First-principles data

| crystal | space group | system | theory | remark | result |
|---|---|---|---|---|---|
| (001)-oriented polar orthorhombic Hf0.5Zr0.5O2 (space group Pca2_1) between short-circuited oxygen-terminated IrO2(100) electrodes | - | 8 cation planes thick, ordered alloy, rutile IrO2 strained to fit the film, abrupt single-domain model, polarization counted from cubic fluorite, with 1/2 O removed for each outermost cation at its top interface, polarized toward the top interface | RPBE on r²SCAN+rVV10 geometries | the same calculation in HSE06 missed its lab check; an electrode reconstructed; the film became distorted at an interface | Φn (P pointing away from the interface) 3.24 eV; conduction-band offset from the electrode Fermi level (P toward the interface) 1.51 eV; hole Schottky barrier height with polarization pointing away from the interface 0.91 eV; hole barrier Φh at the interface with positive bound polarization charge 2.63 eV |
| amorphous Ga-Zn-O with Ga:Zn = 1:1 | - | O atom (bonded to 1 Ga and 2 Zn; 3.98 Å from the defect) at an O vacancy (charge +2; the missing O was bonded to 2 Ga and 1 Zn; nearest metals Ga at 1.8 Å, Zn at 2.5 Å, Ga at 2.6 Å, Ga at 2.7 Å and Ga at 3.4 Å) | DFT (r2SCAN) | not checked against measurements; a learned potential made the glass; includes a lasting rearrangement of the glass; without the cell's charged background, about 0.2 eV higher per unit of positive charge; with the core hole its sign may differ | O 1s BE shift (initial state only) vs. mean O BE of the defect-free film -0.35 eV; initial-state ΔBE(O 1s) vs. the same atom without the defect 0.05 eV |
| free-standing (010) slab of nonpolar orthorhombic (Pbcn) HfO2 with 6 cation layers | - | reference cell for hkl: 4.9 × 5.7 × 5.2 Å, adsorbate loading per face: 2 H2O per 25 Å² | r²SCAN+rVV10 | not checked against measurements; it may have no barrier to the lower form; only metastable | surface stress fxx (x along the 4.90 Å cell edge, tensile > 0) 1.33 N/m; surface stress in the in-plane direction orthogonal to the 4.90 Å edge of the surface cell (positive values tensile) -0.69 N/m; magnitude of the surface shear stress along the 4.90 Å cell edge 0.15 N/m |
| non-crystalline In–Ga–Zn oxide with [In]:[Ga]:[Zn] = 1:4:1 | - | O atom (bonded to 1 In and 2 Ga; 2.90 Å from the defect) at interstitial H (charge +1; as a hydroxyl; nearest metals Zn at 2.4 Å, Ga at 2.6 Å, In at 2.7 Å, Ga at 2.9 Å and Ga at 3.3 Å) | DFT (r2SCAN) | such values missed their lab check; a learned potential made the glass | ¹⁷O QCC (C_Q) 5.38 MHz; EFG asymmetry parameter η 0.54 |
| bare Pt(111) surface | - | surface Pt atom (bonded to 9 Pt, and to F of the adsorbate; 0.1 Å above the adsorbate-free surface's top heavy atom; one of 2 alike) beside reacted XeF2 (split into Xe (on Pt) and 2 × F (on Pt)), coverage = 0.94/nm2 | RPBE ΔSCF on r²SCAN+rVV10 geometries | its lab check passed, but had no case like this; other products may be lower | Pt 4f7/2 core-level binding energy relative to EF (calibrated against one experimental peak) 71.41 eV; ΔBE(Pt 4f7/2) vs. the substrate peak 0.35 eV |
| diffusion of the Si vacancy along the coincidence interface of C54 TiSi2(001) with N-terminated wurtzite AlN(000-1) | - | surface cells 4:9, twist θ = 0.1°, ε(AlN) = 2.5% and 1.9%, a < b < c | DFT (PBEsol) | the same calculation in r2SCAN missed its lab check; an idealized interface | defect segregation energy with respect to bulk TiSi2 (negative = bound) -2.12 eV |
| cubic BN (F-43m) with Cd on 6.25% of the B sites (5.3×10²¹ cm⁻³) | - | periodic array of neutral dopants, at the undoped r2SCAN lattice, no spin-orbit coupling | DFT (r2SCAN) | not checked against measurements; its carriers are neither clearly free nor bound | total spin moment per impurity 0.98 Bohr magnetons; spin magnetic moment at the Cd site 0.14 Bohr magnetons; magnetic moment on the atoms neighboring Cd 0.46 Bohr magnetons |
| amorphous In-Ga-O with In:Ga = 1:2 | - | O atom (neighbours Ga at 1.85 Å (which has 4 O), Ga at 1.97 Å (4 O), Ga at 2.35 Å (5 O), In at 2.42 Å (6 O); 2.65 Å from the defect) at an O vacancy (charge +1; the missing O was bonded to 1 In and 2 Ga; nearest metals Ga at 2.0 Å, In at 2.0 Å, Ga at 2.5 Å, Ga at 3.0 Å and Ga at 3.4 Å) | DFT (r2SCAN) | a learned potential made the glass; this form is never the stable one in HSE06 | s-orbital spin population in the atom's PAW sphere 0.004 electrons; spin-up minus spin-down p occupancy of the atom's PAW sphere 0.042 electrons |
| decomposition of chemisorbed or physisorbed CH3CH(CH3)OH to surface-bound CH3CH(CH3)O and H on Si/Ti-terminated Ti5Si3(0001) | - | - | rev-vdW-DF2 | this method missed its lab check; the program warned about an electronic state; the saddle is mainly another motion than the bond's breaking | reaction barrier measured from the adsorbed reactant 0.09 eV; Ea,app (from the gas-phase reactant) -1.12 eV |
| reaction Rh(acac)(CO)2(g) + 9/2 chd(g) → Rh(s) + 9/2 C6H6(g) + 4 CO(g) + 2 H2(g) + 3 CH4(g) | - | acac: acetylacetonate, chd: 1,3-cyclohexadiene | CCSD(T) with measured sublimation enthalpies | - | ΔH_rxn(298 K) -1.34 eV |
| monoclinic ZrO2 | P21/c | Mg on Zr's site next to Ti on Zr's site, in its lowest form at each charge | DD-r²SCAN | the pair may not be bound; the supercell may bias an open shell's anisotropy; not checked against measurements | minimum principal component of the elastic dipole tensor, charge state -3, Fermi level at the valence band maximum (positive for expansion) -7.1 eV; middle principal elastic dipole moment at charge -3, Fermi level at VBM (sign convention: positive expands the crystal) -3.3 eV; maximum principal elastic dipole, charge -3, EF − E_VBM = 0 (positive for expansion) 8.8 eV |
| bond-breaking step HCOOH* → HCOO* + hydrogen adatom on molybdenum (321) with a preadsorbed CH2CHCH2 density of 2.7 nm⁻² | - | 1.11 nm² of surface per periodic cell | optB88-vdW//rev-vdW-DF2 | the same calculation in rev-vdW-DF2 missed its lab check on clean surfaces' barriers; any barrier to entering the layer is left out | Ea,app (from the gas-phase reactant) -1.38 eV |
| Si-O bond breaking by HF2⁻(aq) in SiO2 modeled as a Si(OH)3-OSi(OSiH3)3 cluster | - | extra explicit waters: 3, etchant: 1 M, mechanism: associative | r²SCAN-D4/SMD//B3LYP-D4 | this method missed its lab check | relative Gibbs energy of the pre-reactive complex (25 °C, separated reactants as zero) -0.8 kJ mol⁻¹; ΔG at 25 °C from the separated reactants to the first transition state (Si–F bond formation with hydrogen transfer) 38.9 kJ mol⁻¹; relative Gibbs energy of intermediate 1 (adduct, 25 °C, separated reactants = 0) 22.5 kJ mol⁻¹; free energy of intermediate 2 (an adduct) with respect to the isolated reactants at 25 °C 25.7 kJ mol⁻¹; G(TS3, Si-O breaking) − ΣG(isolated reactants) at 25 °C 31.3 kJ mol⁻¹; Gibbs free energy change from the separated reactants to the product complex at 25 °C -5.4 kJ mol⁻¹ |
| reaction of surface-bound HfBr2 with one hydrogen adatom to yield HfBr and HBr, both adsorbed, on the Si-terminated (210) face of HfSi (b axis shortest, a axis longest) | - | - | RPBE//rev-vdW-DF2 | this method puts whole depositions too far uphill | energy change of the surface reaction, each species adsorbed on its own 2.37 eV |
| alpha-Al2O3 | R-3c | As on O's site, net spin 0 μB at charge +3 and 1 μB at charge +2, in a metastable form at charge +3 | hybrid DFT (HSE06) | it has rearranged away from the named sites; one charge is never the lowest (negative U); such values missed their lab check | reorganization energy in charge state +3, from the optimized geometry of charge state +2 1.94 eV; Huang–Rhys factor in charge state +3, starting from the geometry of charge state +2 42; effective phonon energy ħΩ in charge state +3, along the +3/+2 configuration coordinate 41 meV; reorganization energy in charge state +2, from the optimized geometry of charge state +3 2.29 eV; Huang–Rhys factor in charge state +2, starting from the geometry of charge state +3 60; effective phonon energy ħΩ in charge state +2, along the +3/+2 configuration coordinate 34 meV |
| nickel disilicide | Fm-3m, no. 225 | Mo in solid solution, chemical potentials bounded by the elemental phases or spontaneous vacancy formation, competing compounds not considered | optB86b-vdW on r²SCAN geometries | the same calculation in r2SCAN missed its lab check; this route is in doubt | activation energy for Ni-vacancy-mediated diffusion at equilibrium under Ni-rich conditions, referenced to the most stable site 6.31 eV; activation energy for Ni-vacancy-mediated diffusion at equilibrium under Si-rich conditions, referenced to the most stable site 4.35 eV |
| rock salt GaN with Be on 8.33% of the cation sites and Sn on 8.33% of the cation sites | - | stress-free, one quasi-random Ga40Be4Sn4N48 cell | r²SCAN+rVV10 | - | mean atomic charge of Ga from Bader analysis 1.75 e; mean atomic charge of Sn from Bader analysis 2.25 e; mean atomic charge of Be from Bader analysis 1.73 e; mean atomic charge of N from Bader analysis -1.79 e |
| single Co adatom at an A step (with a square microfacet) of Re(0001) | - | - | RPBE | the same calculation in r2SCAN+rVV10 missed its lab check on barriers; functionals disagree on its spin | activation energy for adatom hopping on the upper terrace 0.320 eV; edge-diffusion activation barrier at the lower step edge (hop mechanism) 0.905 eV; hopping barrier for interlayer transport down the step, measured from the upper-edge site 0.632 eV; additional step-edge barrier for hopping down, taken as descent saddle energy minus terrace saddle energy 0.333 eV; step-descent barrier by exchange, from the upper step edge 0.781 eV; excess energy of the exchange-descent transition state over the terrace-diffusion transition state 0.482 eV |
| the reaction MoH* → Mo* + H* on Mo/Si-terminated tetragonal MoSi2(110) | - | - | optB88-vdW//rev-vdW-DF2 | this method puts whole depositions too far uphill | energy change of the surface reaction, each species adsorbed on its own 0.28 eV |
| amorphous In-Ga-Zn oxide (In:Ga:Zn = 2:3:1) | - | O atom (bonded to 3 In; 3.71 Å from the defect) at an O vacancy holding one H (charge +1; as H on metal; the missing O was bonded to 2 In and 1 Ga; nearest metals Ga at 1.9 Å, In at 1.9 Å, In at 2.5 Å, Ga at 2.9 Å and Zn at 3.0 Å) | HSE06 on r²SCAN geometries | such values missed their lab check; a learned potential made the glass | ¹⁷O QCC (C_Q) 6.37 MHz |
| amorphous In-Ga-Zn oxide (In:Ga:Zn = 5:1:6) | - | Zn atom (bonded to 5 O at 1.99 to 2.27 Å) (the higher in coupling of 2 such), defect-free, quenched sample 6 | LAK on r²SCAN geometries | such values missed their lab check; a learned potential made the glass | ⁶⁷Zn C_Q 14.4 MHz |
| amorphous In-Ga-Zn oxide (In:Ga:Zn = 1:1:2) | - | O atom (bonded to 1 In and 3 Zn; 2.96 Å from the defect) at an O vacancy (charge +2; the missing O was bonded to 2 In and 1 Ga; nearest metals In at 2.3 Å, In at 2.3 Å, Ga at 3.2 Å, Ga at 3.3 Å and Ga at 3.3 Å) | DFT (r2SCAN) | not checked against measurements; a learned potential made the glass; includes a lasting rearrangement of the glass; without the cell's charged background, about 0.2 eV higher per unit of positive charge; with the core hole its sign may differ | O 1s BE shift (initial state only) vs. mean O BE of the defect-free film 0.25 eV; initial-state ΔBE(O 1s) vs. the same atom without the defect 0.05 eV |
| a single Y adatom on bare TiN(111), ending in Ti | - | - | rev-vdW-DF2 | the same calculation in r2SCAN+rVV10 missed its lab check on metal adatoms | ΔE_ads from the free atom (negative = exothermic) -4.580 eV |
| a shorted capacitor of polar (Pca21) Hf0.5Zr0.5O2 (001) between W(110) electrodes | - | 8 cation planes thick, ordered alloy, bcc W strained to fit the film, abrupt single-domain model, polarization counted from cubic fluorite, with Sc in place of all the outermost cations and 1/2 O removed for each outermost cation at its top interface, polarized away from the top interface, at the interface that the polarization points toward | r²SCAN+rVV10 | not checked against measurements | areal number density of film O to electrode W contacts 8.8 per nm²; min. contact length (film O to electrode W) 2.01 Å; interatomic distance averaged over O(film)···W(electrode) contacts 2.08 Å; areal number density of film Zr to electrode W contacts 15.1 per nm²; min. contact length (film Zr to electrode W) 2.84 Å; interatomic distance averaged over Zr(film)···W(electrode) contacts 3.28 Å |